DFT results

When Be substituting for Sn in MnSn2 (space group I4/mcm) (1 in 16) is calculated with r²SCAN, the unit cell dimension a is 6.747 Å, the lattice parameter c is 5.649 Å, the mean dopant-site bond length (CN = 15) is 3.399 Å and the per-atom volume change ΔV/V0 is 0.021 %.
We ran r²SCAN on Hf4C3N (space group P4/mmm) and found that its unit cell dimension a is 3.259 Å, its lattice parameter c is 9.245 Å, its volumetric mass density is 12.92 g/cm^3, its avg. NN distance rNN is 2.286 Å and its minimum distance between any two atoms is 2.271 Å.